h-boron nitride, Al$_{\mathrm{B}}$–Al$_{\mathrm{B}}$ center, at the measured lattice, charge +1, spin 1/2, about C2 symmetry, nucleus: B with 3 N at 1.42 to 1.47 Å, 2.88 Å from the atom with the most spin, mean of 2 alike by PBEsol on HSE06 geometries → isotropic component of the boron-11 hyperfine interaction -4.37 MHz, dipolar hyperfine coupling T of ¹¹B (A∥ = a$_{iso}$ + 2T) 0.53 MHz, ¹¹B nuclear quadrupole coupling eQV_zz/h 3.51 MHz, spin density integrated over the atom's Voronoi cell 0.004 electrons